According to PET-OMat-S (machine-learned potential), Hg2STe (space group P3m1, #156) has a lowest zone-centre optic mode frequency (negative when imaginary) of 18.35 cm⁻¹.